Computed values

When Ti2AgZn3 (P4/mmm) is calculated with r²SCAN, the reflectance (450 nm) is 48 %, the reflectance (550 nm) is 51 %, the reflectance (633 nm) is 58 % and the reflectance (650 nm) is 59 %. We ran r²SCAN on DyPdIn (P-62m) and found that its reflectance (450 nm) is 50 %, its reflectance (550 nm) is 47 %, its reflectance (633 nm) is 49 % and its reflectance (650 nm) is 50 %. We ran r²SCAN on Ba2PtSn (P21/m) and found that its reflectance (450 nm) is 38 %, its reflectance (550 nm) is 39 %, its reflectance (633 nm) is 39 % and its reflectance (650 nm) is 41 %. We ran r²SCAN on MgNbB₄ (P6/mmm) and found that its reflectance (450 nm) is 41 %, its reflectance (550 nm) is 45 %, its reflectance (633 nm) is 52 % and its reflectance (650 nm) is 52 %. We ran r²SCAN+rVV10 on Au₄Bi₃Sb (Pm3̄m) and found that its reflectance (450 nm) is 83 %, its reflectance (550 nm) is 80 %, its reflectance (633 nm) is 75 % and its reflectance (650 nm) is 75 %. We ran r²SCAN on CaRuPd₂Ga₄ (R3̄m) and found that its reflectance (450 nm) is 43 %, its reflectance (550 nm) is 55 %, its reflectance (633 nm) is 53 % and its reflectance (650 nm) is 52 %. We ran r²SCAN on LuIn2Sn (P4/mmm) and found that its reflectance (450 nm) is 71 %, its reflectance (550 nm) is 71 %, its reflectance (633 nm) is 70 % and its reflectance (650 nm) is 70 %. We ran r²SCAN on BaPdZnIn₂ (P4/nmm) and found that its reflectance (450 nm) is 46 %, its reflectance (550 nm) is 69 %, its reflectance (633 nm) is 70 % and its reflectance (650 nm) is 71 %.